Simulation summary

lithium niobate (No. 161), structure type LiNbO3, tensile axis ∥ [10-1-1], other σij = 0 | r2SCAN | elastic strain energy per atom under a tensile strain of 11.2%: 39.9 meV/atom | elastic strain energy per atom under a tensile strain of 12.5%: 45.7 meV/atom
the reaction Ru(Me-amd)2(CO)2(g) + 6 AlH3(N(CH3)3)(g) → RuAl6(s) + 6 N(CH3)3(g) + 2 CH3CHNCH3(g) + CH3NCH2(g) + 2 CO(g) + 7 H2(g) + NH3(g), Me-amd: N,N'-dimethylacetamidinate | r2SCAN+rVV10//rev-vdW-DF2 (remark: this method missed its lab check, putting depositions too far uphill) | ΔE_elec of reaction: 0.34 eV | reaction Gibbs energy at 200 °C with all gaseous species at partial pressures of 1 bar: -7.39 eV | reaction Gibbs energy at 300 °C with all gaseous species at partial pressures of 1 bar: -8.92 eV | reaction Gibbs energy at 400 °C with all gaseous species at partial pressures of 1 bar: -10.46 eV
tungsten disilicide (No. 139), N_i | PBEsol (remark: not checked against measurements) | formation energy above that of the most favorable N site, at the W-rich extreme where the formation energy of a native defect falls to zero: 1.11 eV | formation energy above that of the most favorable N site, at the Si-rich extreme where the formation energy of a native defect falls to zero: 2.23 eV | formation energy above that of the most favorable N site, for chemical potentials at the middle of their allowed range: 0.00 eV
amorphous SiO2 with 4.1 OH per nm², reaction O-H* + O-BCl2* → (O)2BCl* + HCl (later ligand exchange; following O-H* + BCl3 → O-BCl2* + HCl; the grafted B is bonded to one O and one OH of the surface), 1.45 nm² cell | transition-state theory on r2SCAN+rVV10 (remark: this method missed its lab check on barriers; one patch of a glass that a learned potential made) | common logarithm of the reaction rate constant over the barrier (s⁻¹) at T = 100 °C: 6.0 | common logarithm of the reaction rate constant over the barrier (s⁻¹) at T = 200 °C: 7.5 | common logarithm of the reaction rate constant over the barrier (s⁻¹) at T = 300 °C: 8.5 | common logarithm of the reaction rate constant over the barrier (s⁻¹) at T = 400 °C: 9.1
amorphous oxide of In and Zn in the atomic ratio 2:1, O atom (bonded to 1 In and 3 Zn; 3.61 Å from the defect) at interstitial H (charge -1; as a hydroxyl; nearest metals Zn at 2.5 Å, Zn at 2.6 Å, In at 2.6 Å, In at 2.6 Å and In at 2.8 Å) | HSE06 on r2SCAN geometries (remark: such values missed their lab check; a learned potential made the glass; it may ionize in a larger cell; metals trap two of the electrons, and in HSE06 such forms are almost never as stable as charge +1; includes a lasting rearrangement of the glass; the sign means little, as η is near 1) | ¹⁷O quadrupole coupling C_Q (eQV_zz/h): -1.85 MHz
reaction Ir(cod)Cp(g) + 13 (CH3)2NNH2(g) → Ir(s) + 13 CH3NCH2(g) + 13 HCN(g) + 43/2 H2(g), cod: 1,5-cyclooctadiene | optB88-vdW//rev-vdW-DF2 (remark: this method missed its lab check, putting depositions too far uphill) | ΔE_elec of reaction: 21.66 eV | reaction Gibbs energy at 200 °C with all gaseous species at partial pressures of 1 bar: -8.20 eV | reaction Gibbs energy at 300 °C with all gaseous species at partial pressures of 1 bar: -13.11 eV | reaction Gibbs energy at 400 °C with all gaseous species at partial pressures of 1 bar: -18.09 eV
clean (110) facet of Mo, reaction Mo(cht)(CO)3 → Mo(cht)(CO)2* + CO* (Mo(cht)(CO)3 = tricarbonyl(cycloheptatriene)molybdenum) at a full inhibitor layer of aniline (bound by aniline → C6H6N* + ½ H2; 2.6 per nm²), 1.54 nm² periodic slab, gas held at 10 Pa | transition-state theory on optB88-vdW//r2SCAN+rVV10 (remark: not checked against measurements; a higher saddle may lie on the way; from a constrained structure, not a true saddle; with estimated vibrations) | log10(k_rev/s⁻¹) at 250 °C: -2.2 | log10 of the reactive sticking probability at 250 °C: -20.1
V_O near the a-HfO2/a-Al2O3 interface, 0.1 Å into the amorphous Al2O3 from interface 1, total charge +2, reaction: H in the O vacancy + H on a nearby anion → the vacancy + H2 | r2SCAN (remark: one path at one site in one model; more than one step, with one saddle converged; only H's modes are counted, with one too many at the saddle; not checked against measurements) | zero-point energy correction to the forward activation energy, with hydrogen: -0.040 eV | ZPE correction to Ea,fwd with D in place of H: -0.028 eV | zero-point vibrational energy correction to the reverse activation barrier, ordinary hydrogen (¹H): 0.056 eV | ΔE_ZPE,rev (D): 0.040 eV | ZPE correction to the reaction energy (H): -0.097 eV | ΔE_ZPE (reaction, D): -0.068 eV
β-Si3N4(0001) with 6.0 NH2 and 6.0 NH per nm², band of the antisymmetric N-H stretch of hydrogen-bonded NH2 bonded to Si (one mode per cell) at the reacting site before the step N-MoF5* + NH3 → N-MoF4(NH2)* + HF (earlier: MoF6 binds at N-H and loses F as HF; one surface proton had also moved), 1.5 nm² cell | rev-vdW-DF2 | mean bond distance of the stretching bonds: 1.022 angstrom
Sc_Al + V_N complex at the (21-30)-plane 180° domain wall in wurtzite AlN, IDB* domain wall, kink-to-kink distance 2½ cells, step carried by the kinks already present, charge +1, two-site defect at (0.333, 0.667, 0) and (0.333, 0.667, -0.5) of the nonpolar parent unit cell, planar defect density of 1 per 82 Å² of wall | PBEsol on r2SCAN+rVV10 geometries (remark: not checked against measurements; uncorrected for its images' field, which can attract the wall) | activation energy for the domain wall to step through the defect (easier direction): 0.514 eV | energy barrier for the domain wall to step through the defect in the harder direction: 0.543 eV | overall energy barrier for the domain wall to pass the defect, easier direction: 1.263 eV | maximum cumulative energy rise as the domain wall passes the defect, harder direction: 1.402 eV
SiMe3Cl adsorbed on hydroxylated monoclinic HfO2(001), with 7.6 bridging OH per nm², non-dissociative adsorption, θ = 0.95 nm⁻² | HSE06-D3//r2SCAN+rVV10 (remark: not checked against measurements; at best metastable, as a reacted form is lower in r2SCAN+rVV10) | adsorption energy (negative if bound): -0.75 eV
amorphous InGaZnO4, O atom (bonded to 1 In, 1 Ga and 2 Zn; 3.55 Å from the defect) at interstitial H (charge -1; as a hydroxyl; nearest metals Ga at 2.5 Å, Ga at 2.5 Å, Ga at 2.8 Å, Ga at 2.9 Å and In at 3.0 Å) | HSE06 on r2SCAN geometries (remark: such values missed their lab check; a learned potential made the glass; metals trap two of the electrons, and in HSE06 such forms are almost never as stable as charge +1; includes a lasting rearrangement of the glass) | ¹⁷O quadrupole coupling C_Q (eQV_zz/h): -2.76 MHz
isolated Ru adatom on Cu(111) whose top layer contains Sn at a fraction of 1/4 | r2SCAN+rVV10 (remark: not checked against measurements; functionals disagree on its spin; the added element's arrangement is assumed) | hopping barrier along the easiest diffusion direction: 0.492 eV | exchange diffusion barrier with a surface atom: 1.038 eV
SiH2Br2* → SiHBr2* + H* on C49 TiSi2(021) (Si-terminated, a < c < b setting) | harmonic transition-state theory on rev-vdW-DF2 (remark: this method missed its lab check on barriers; DFT didn't follow the whole path) | log10 of the forward rate constant in s⁻¹ at 200 °C: 10.4 | log10 of the forward rate constant in s⁻¹ at 300 °C: 10.6 | log10 of the forward rate constant in s⁻¹ at 400 °C: 10.8 | log₁₀(k_−1/s⁻¹), reverse step, per site with θ = 1 for each reacting adsorbate, T = 300 °C: 1.9 | log10 of the fraction of gas-phase collisions with the surface that lead to reaction at 300 °C: -2.5
AlN(0001) with 0.75 F per top-layer Al atom, surface Al atom (bonded to F and 3 N; 1.7 Å below the surface's top heavy atom; one of 3 alike) | r2SCAN on r2SCAN+rVV10 geometries (remark: the slab has an unscreened polarization field) | Bader effective charge of aluminum in the ground state: 2.43 e | Bader charge on core-ionised Al, counting the hole's positive charge: 2.75 e
gaseous methanesulfonic acid (MeSO3H), O atom (bonded to S; one of 2 alike), molecule in vacuo | RPBE ΔSCF on r2SCAN+rVV10 geometries | O 1s BE (vs. E_vac, one-point calibration to experiment): 538.28 eV | shift in O 1s core ionisation energy relative to oxygen attached to 2 H in H2O gas: -1.62 eV
amorphous In-Ga-Zn-O (In:Ga:Zn = 1:4:1), Ga atom (bonded to 5 O at 1.84 to 2.00 Å), quenched structure 2, no defects | HSE06 on r2SCAN geometries (remark: such values missed their lab check; a learned potential made the glass) | ⁷¹Ga quadrupole coupling constant (C_Q): 15.5 MHz
GaAs (F-43m), recoiling As atom, bonded to 4 Ga, 144-atom cell at 0 K, kicked along [-0.2 -1 -0.57], 29° from pointing at a bonded neighbour, on a line that passes 1.2 Å from the Ga atom 2.1 Å ahead, one trajectory after a recoil of 22.6 eV | r2SCAN (remark: not checked against measurements) | max. PE over trajectory frames (perfect lattice taken as zero): 18.44 eV
Li/1H-MoSe2 monolayer with one upper-face Se monovacancy (one Li atom, no substrate) | HSE06+rVV10 on r2SCAN+rVV10 geometries (remark: not checked against measurements; the top is a crossing of two electronic states) | activation energy for passing through the sheet from above, starting from the landing site: 3.44 eV | ΔE‡ for upward passage through the sheet, relative to the landing site on the lower face: 3.13 eV
reaction of the OH⁻ anion with SiH2(OH)–Ge(GeH3)3 (model compound for SiGe) that cleaves the Si–Ge linkage in water, associative attack at 1 molar etchant, with 3 more water molecules included explicitly | LC-ωPBE-D3(BJ)/SMD//B3LYP-D4 (remark: this method missed its lab check) | free energy of the pre-reaction complex with respect to the isolated reactants at 25 °C: -8.0 kJ/mol | first transition-state free energy referenced to the reactants at infinite separation (silicon–oxygen bond formation, 25 °C): 48.1 kJ/mol | ΔG for forming the first intermediate, an adduct, from the separate reactants at 25 °C: 17.5 kJ/mol | free energy of the second transition state (Si–Ge bond breaking) relative to the isolated reactants at 25 °C: 34.0 kJ/mol | ΔG(IM2) relative to isolated reactants (bond cleaved, new group on central atom, T = 25 °C): -24.0 kJ/mol | ΔG(TS3, H transfer) vs. separated reactants at 25 °C: -2.6 kJ/mol
2×1-reconstructed Si(100) with both atoms of each dimer terminated by one H apiece, reaction [C4H9O3P]H* + Ru(EtCp)2 → [C4H9O3P]Ru(EtCp)* + EtCpH (Ru(EtCp)2 = bis(ethylcyclopentadienyl)ruthenium) at a full inhibitor layer of butylphosphonic acid (bound by BuPO3H2 + H* → PC4H10O3* + H2; 5.1 per nm²), less one molecule per cell,, 1.18 nm² periodic slab, gas held at 10 Pa | transition-state theory on rev-vdW-DF2//r2SCAN+rVV10 (remark: not checked against measurements; with estimated vibrations) | Ea,des of the gaseous product at 250 °C (Arrhenius): 0.93 eV | lg(k_des/s⁻¹) for gaseous product desorption, T = 250 °C: 8.8
aqueous half-reaction [MoO2(H2O)4]²⁺ + e⁻ ⇌ [MoO(OH)2(H2O)3]⁺ | ωB97M-V/C-PCM//B3LYP-D4 with no outer waters and a literature proton hydration energy (remark: the same calculation in ωB97M-V/SMD missed its lab check) | E°_red (vs. SHE): 1.61 V
uncovered (111) face of aluminum, surface Al atom (bonded to 7 Al, and to O of the adsorbate; 0.3 Å above the adsorbate-free surface's top heavy atom) beside intact adsorbed MoO2Cl2, θ = 0.91 nm⁻² | PBEsol ΔSCF on r2SCAN+rVV10 geometries (remark: its lab check passed, but had no case like this; partly dissociated, with a bond stretched by over 18%; at best metastable, as a reacted form is lower) | Al 2p3/2 binding energy (referenced to the Fermi level, calibrated to one measured line): 72.77 eV | Al 2p3/2 relative binding energy (substrate line set to zero): 0.12 eV
clean (0001) facet of Co, reaction [C2H5O]* + MoO2Cl2 → Cl* + [C2H5O]MoO2Cl at a full inhibitor layer of ethanol (bound by EtOH → C2H5O* + ½ H2; 5.4 per nm²), 1.47 nm² periodic slab, gas held at 10 Pa | transition-state theory on r2SCAN+rVV10 (remark: not checked against measurements; from a constrained structure, not a true saddle; the top may be a constrained point on the way into the layer; with estimated vibrations) | log10(k_rev/s⁻¹) at 400 °C: 0.8 | log10 of the reactive sticking probability at 400 °C: -1.9
CO-precovered Ru(0001) (3.9 CO per nm²) with adsorbed CH, A = 1.02 nm² | optB88-vdW//rev-vdW-DF2 (remark: the same calculation in rev-vdW-DF2 missed its lab check on clean surfaces) | formation energy with CH4(g) and H2(g) as reference states: 0.60 eV | coverage-induced change in adsorption energy from the clean surface (positive if weaker): 0.11 eV
Si2N2O (Cmc21), O on N's site, charge -2, spin 1/2, about C1 symmetry, nucleus: O with 2 Si at 1.60 to 1.66 Å, 1.66 Å from the atom with the most spin | r2SCAN on HSE06 geometries (remark: this charge is never the stable one) | nuclear quadrupole coupling constant of ¹⁷O: -4.70 MHz | site spin magnetisation (Voronoi-cell integration): 0.034 electrons
PSG with a 1:8 P:Si atomic ratio (modeled as Si32P4O74), one NH3 molecule, at the TS, bottleneck of one cell, ring = 8 Si + 8 O, d(bottleneck center–nearest atom) = 1.89 Å in the unperturbed host, guest–host d_min = 1.95 Å for H···O | r2SCAN+rVV10 (remark: the glass is a bond-switching model; a lower path may be missing) | harmonic wavenumber ν̃ of the 7th highest guest mode in a rigid glass matrix: 590 1/cm | harmonic wavenumber ν̃ of the 8th highest guest mode in a rigid glass matrix: 540 1/cm | harmonic wavenumber ν̃ of the 9th highest guest mode in a rigid glass matrix: 410 1/cm | harmonic wavenumber ν̃ of the 10th highest guest mode in a rigid glass matrix: 350 1/cm | harmonic wavenumber ν̃ of the 11th highest guest mode in a rigid glass matrix: 280 1/cm
Ge(001)-(2×1)-H surface with the in-plane lattice strained +1.5% from its unstrained value, reaction H* + H* → H2(g) (recombinative desorption) at neighbouring atoms of two dimers in one row (Ge-H and Ge-H), surface supercell of 2.64 nm² | RPBE//r2SCAN+rVV10 (remark: not checked against measurements) | reaction energy ΔEr to the isolated products: 1.26 eV | ΔE_rxn (adsorbed products, before desorption): 1.28 eV | energy needed to release the adsorbed product into the gas phase: -0.03 eV
amorphous Ta2O5 with 4.7×10¹⁴ OH/cm², reaction O-[C4H12NSi]* + MoO2Cl2 → O-MoO2Cl* + [C4H12NSi]Cl at a full inhibitor layer of bis(dimethylamino)dimethylsilane (bound by SiMe2(NMe2)2 + H* → SiC4H12N* + C2H7N; 3.1 per nm²), less one molecule per cell,, 1.27 nm² periodic slab, gas held at 10 Pa | transition-state theory on optB88-vdW//r2SCAN+rVV10 (remark: not checked against measurements; one patch of a glass that a learned potential made; the slab has a lower form; with estimated vibrations) | lg(r_net / s⁻¹) per site, competing pathways excluded, T = 250 °C: -10.1 | lg(r_net / s⁻¹) per site, competing pathways excluded, T = 400 °C: -8.1 | lg(r_net / s⁻¹) per site, competing pathways excluded, T = 550 °C: -6.7
amorphous oxide of Ga and Zn in the atomic ratio 1:2, Zn atom (neighbours O at 1.89, 1.90, 2.06, 2.22 and 2.39 Å; nearest metal Ga at 2.75 Å; 2.97 Å from the defect) at interstitial H (charge 0; as H on metal; nearest metals Zn at 1.7 Å, Zn at 1.9 Å, Zn at 2.9 Å, Zn at 3.0 Å and Ga at 3.1 Å) | LAK on r2SCAN geometries (remark: a learned potential made the glass; this form is never the stable one in HSE06) | s-projected atomic spin population (PAW sphere): -0.003 electrons | α minus β p-electron population in the atom's PAW sphere: -0.002 electrons | d spin density integrated over the atom's PAW sphere: 0.007 electrons
gaseous FeH(CO)3, name: tricarbonylhydridoiron | binary-encounter-Bethe (BEB) theory on Hartree-Fock orbitals with an ωB97M-V threshold (remark: not checked against measurements; Hartree-Fock's electronic state may differ from DFT's) | Maxwell-averaged electron ionisation rate coefficient ⟨σv⟩ at Te = 2 eV: 2.4e-16 m³/s | Maxwell-averaged electron ionisation rate coefficient ⟨σv⟩ at Te = 3 eV: 1.6e-15 m³/s | Maxwell-averaged electron ionisation rate coefficient ⟨σv⟩ at Te = 5 eV: 9.7e-15 m³/s | Maxwell-averaged electron ionisation rate coefficient ⟨σv⟩ at Te = 10 eV: 5.6e-14 m³/s
substrate-free film of 10 cation layers cut parallel to (11-20) from a wurtzite-type ZnO crystal (P63mc), 29 Å² surface cell, 1 HF added to each of the top and bottom faces | r2SCAN+rVV10 (remark: the same calculation in HSE06 missed its lab check; sensitive to the arrangement of H; the k-mesh can miss a band edge) | ionization energy (IE) from the bulk VBM to the mean vacuum level of the two faces: 7.12 eV